Simulation summary

According to r²SCAN, rhombohedral Ga3Al4P7 in R3m (ordered, space group R3m, 14% unlike pairs) has a mass per unit volume of 3.100 g/cm³, a nearest-neighbor distance averaged over all atoms of 2.366 angstrom, a lattice parameter along the a axis of 3.866 angstrom and a lattice constant c of 66.28 angstrom.